Computed values

Cu6MoO8 (copper molybdenum oxide) in Pm-3, cubic, -3.6% uniaxial strain along [110] by r2SCAN -> V/N 10.7 Å³ per atom